First-principles data

WC predicts that As2Cl3F5Rb2 (space group P1) (remark: doubtful) has a conduction-band effective mass of 2.20 m0.
DFT (PBEsol) predicts that Na4InI5 (sodium indium iodide) (space group Immm) (remark: doubtful) has a conduction-band effective mass of 0.33 m0.
r2SCAN meta-GGA gives Cd2HgZnTe3S (space group Pmm2) a conduction-band effective mass of 0.07 m0.
DFT-LDA predicts that CsCdAs (space group C2/m) has a conduction-band effective mass of 0.14 m0.